DFT results

Q: What does r²SCAN give for a substitutional N impurity at the O site adjacent to a substitutional N impurity at the O site in monoclinic HfO$_{2}$ (P2$_{1}$/c, no. 14) (charge +1, at a 3-fold site of O, C1 symmetry, atom: one of the defect's two N, with 1 N, 3 Hf and 3 O as neighbours)?
A: The single-atom (Einstein) wavenumber (stiffest axis, with all other atoms held) is 820 cm-1, the single-atom (Einstein) wavenumber (middle axis, with all other atoms held) is 581 cm-1 and the single-atom (Einstein) wavenumber (softest axis, with all other atoms held) is 462 cm-1.

Q: What does r²SCAN give for interstitial C next to interstitial O in diamond cubic Si (Fd-3m) (charge 0, Cs symmetry, atom: the defect's C, with 3 Si as neighbours)?
A: The single-atom (Einstein) wavenumber (stiffest axis, with all other atoms held) is 1052 cm-1, the single-atom (Einstein) wavenumber (middle axis, with all other atoms held) is 758 cm-1 and the single-atom (Einstein) wavenumber (softest axis, with all other atoms held) is 238 cm-1.

Q: What does r²SCAN give for a substitutional Cl impurity at the C site adjacent to a C-on-Si antisite in 4H-SiC (P6$_{3}$mc, no. 186) (4H polytype, charge +3, Cs symmetry, atom: the defect's C, with 3 C as neighbours)?
A: The single-atom (Einstein) wavenumber (stiffest axis, with all other atoms held) is 827 cm-1, the single-atom (Einstein) wavenumber (middle axis, with all other atoms held) is 811 cm-1 and the single-atom (Einstein) wavenumber (softest axis, with all other atoms held) is 698 cm-1.

Task: estimate the r²SCAN result for Cd on Ga's site next to interstitial H in wurtzite GaN (P63mc) (charge 0, Cs symmetry, atom: the defect's H, with 1 N as neighbours).
Answer: single-atom (Einstein) wavenumber (stiffest axis, with all other atoms held) 3206 cm-1, single-atom (Einstein) wavenumber (middle axis, with all other atoms held) 1009 cm-1 and single-atom (Einstein) wavenumber (softest axis, with all other atoms held) 967 cm-1

Task: estimate the HSE06 at r²SCAN's lattice result for a N substitutional adjacent to a Mg substitutional in cubic diamond (C) (charge +1, C3v symmetry, atom: the defect's N, with 3 C and 1 Mg as neighbours).
Answer: single-atom (Einstein) wavenumber (stiffest axis, with all other atoms held) 972 cm-1

Q: What does r²SCAN give for a substitutional N impurity at the O site adjacent to a substitutional Mg impurity at the Si site in α-quartz SiO$_{2}$ (charge -1, C1 symmetry, atom: the defect's N, with 1 Si and 1 Mg as neighbours)?
A: The single-atom (Einstein) wavenumber (stiffest axis, with all other atoms held) is 734 cm-1, the single-atom (Einstein) wavenumber (middle axis, with all other atoms held) is 285 cm-1 and the single-atom (Einstein) wavenumber (softest axis, with all other atoms held) is 250 cm-1.

Task: estimate the r²SCAN result for a substitutional C impurity at the Si site adjacent to a substitutional C impurity at the N site in β-Si$_{3}$N$_{4}$ (charge -1, Cs symmetry, atom: the other of the defect's two C, with 1 C and 2 Si as neighbours) (remark: further local modes may be missing).
Answer: single-atom (Einstein) wavenumber (stiffest axis, with all other atoms held) 1169 cm-1, single-atom (Einstein) wavenumber (middle axis, with all other atoms held) 898 cm-1 and single-atom (Einstein) wavenumber (softest axis, with all other atoms held) 479 cm-1

Q: What does PBEsol at r²SCAN's lattice give for an O self-interstitial in beta-Ga$_{2}$O$_{3}$ (charge -2, Cs symmetry, atom: the defect's O, with 4 Ga and 3 O as neighbours)?
A: The single-atom (Einstein) wavenumber (stiffest axis, with all other atoms held, 80-site cell, one k-point) is 493 cm-1.